We ran r²SCAN+U on cobalt tetrafluoride [I-43m] and found that its density is 2.86 g/cm³ and its energy above competing phases is 72 meV/atom. When NbPt2 [I4/mmm] is calculated with DFT (r2SCAN), the density is 16.47 g/cm³, the energy above competing phases is 24 meV/atom, the cohesive energy is 6.68 eV/atom and the states at Fermi level is 0.45 per eV per atom. Experiment gives CoAl (Pm-3m) a density of 6.1 g/cm³. We ran DFT (r2SCAN) on CsCl-type cobalt aluminide and found that its density is 6.28 g/cm³. When KFeN2 [C2/c] is calculated with DFT (r2SCAN), the density is 3.06 g/cm³ and the cohesive energy is 3.84 eV/atom. We ran DFT (r2SCAN) on CuCr2Se3Cl [P41] and found that its density is 5.19 g/cm³, its energy above competing phases is 14 meV/atom and its cohesive energy is 3.66 eV/atom. When CuTaTe2Se [Pnma] is calculated with r²SCAN+D4, the density is 7.84 g/cm³, the energy above competing phases is 82 meV/atom and the states at Fermi level is 0.10 per eV per atom. We ran DFT (r2SCAN) on K3HoO3 [C2/m] and found that its density is 3.69 g/cm³ and its energy above competing phases is 103 meV/atom. We ran r²SCAN+rVV10 on CsYZn3Se5 [R3m] and found that its density is 5.18 g/cm³ and its cohesive energy is 3.65 eV/atom. We ran r²SCAN+rVV10 on YNBr [C2/m] and found that its density is 4.92 g/cm³, its energy above competing phases is 156 meV/atom and its cohesive energy is 5.26 eV/atom. When Fe3OCl6 [P-1] is calculated with r²SCAN+U+rVV10, the density is 3.17 g/cm³. When KSmS2 [R-3m] is calculated with DFT (PBE), the density is 3.84 g/cm³ and the energy above competing phases is -174 meV/atom. When NiMnO(PO4) [C2/c] is calculated with r²SCAN+U, the density is 4.27 g/cm³. We ran DFT (r2SCAN) on LiVH2 [P4/mmm] and found that its density is 2.70 g/cm³, its cohesive energy is 2.82 eV/atom and its states at Fermi level is 0.08 per eV per atom. We ran r²SCAN+U on cubic perovskite RbVF3 and found that its density is 4.37 g/cm³. When CaBe3O4 [P-62c] is calculated with DFT (r2SCAN), the density is 2.80 g/cm³, the energy above competing phases is 78 meV/atom and the cohesive energy is 6.07 eV/atom. When Zr2Pt2Sn [P42/mnm] is calculated with DFT (r2SCAN), the density is 11.84 g/cm³, the energy above competing phases is 111 meV/atom, the cohesive energy is 6.26 eV/atom and the states at Fermi level is 0.45 per eV per atom.